DFT results

Calculations on Ti2Sn2S7Se (#156) with PBE+D3(BJ) yield a lattice constant a of 3.541 Å and a lattice constant c of 23.17 Å. Calculations on a (100)-oriented beta-gallium(III) oxide surface (#12) (11.9 Å film) with RPBE yield an ionization energy of 6.85 eV. Calculations on Mg-site Cu in perovskite potassium magnesium fluoride (1 in 8) with DFT-PBEsol yield a calculated widest gap near the Fermi level of 4.440 eV and a calculated gap between filled and empty levels of 0.000 eV. With PW91, we obtain for a (110)-oriented L21 FeCo2In surface (4.2 Å film) a magnetic moment of 1.38 μB per atom. Calculations on Al2PAs (#6) with DFT-PBEsol yield a mean distance from Al to its 4 nearest neighbours of 2.413 Å. Calculations on C-site P (site 1 of 2) in HfTa2C3 (#12) (1 in 15) with DFT-r2SCAN yield a density of states within about 0.4 eV of the Fermi level of 0.268 states/eV per atom. With DFT-PBEsol, we obtain for Mo-site Ti in MoAg (#11) (1 in 16) a substitution energy of -0.76 eV. Calculations on Hf2CN (#12) with rev-vdW-DF2 yield a density of states within about 0.2 eV of the Fermi level of 0.227 states/eV per atom. With DFT-HSE06, we obtain for Cd-site Ga in Ni2CdO4 (#88) (1 in 4) a net spin moment of the cell of 9 μB and a largest spin moment on one atom of 1.175 μB. With PW91, we obtain for Se substituting for N (next to 3 Si) in Ge3Si3N8 (R3) (1 in 16) (remark: doubtful: it includes the strain energy of another functional's geometry) a substitution energy of 4.43 eV. With DFT-PBE, we obtain for the (110) surface of beta-MoGe2 (I4/mmm) (4.7 Å film) a density of states within about 0.2 eV of the Fermi level of 1.042 states/eV per atom. With SevenNet-0 (machine-learned potential), we obtain for O-site N (next to 3 Al and 1 Cu) in AgCuAl2O4 (#187) (1 in 16) a substitution energy of 4.37 eV.